Simulation summary

* F atom adsorbed on the clean Ni(111) surface, areal density of adsorbates: 1.20 nm⁻²: RPBE min. d(F–Ni), adsorbate F to surface Ni 2.08 angstrom
* SF4 on clean NiSi(010) (Pnma setting, b the shortest axis), molecular adsorbate, areal density 0.89 nm⁻²: rev-vdW-DF2 (remark: the thin slab distorts; the surface is metastable, as it has a lower form; at best metastable, as a reacted form is lower in r2SCAN+rVV10) min. d(F–Ni), adsorbate F to surface Ni 2.05 angstrom